DFT results

compound	case	method	remark	E<sub>t</sub> − E<sub>v</sub> (+2/+1), InP [eV]
H-decorated V_P near the In-terminated interface of Al<sub>2</sub>O<sub>3</sub> on InP(001)	2.0 Å into the InP from interface 1, its upper cation-terminated (001) face against Al<sub>2</sub>O<sub>3</sub>	HSE	one site in one model; one charge is only metastable; the passivant doesn't stay bonded at the defect; includes a wider rearrangement of the stack; its depth differs with its charge; this method missed its lab check	1.43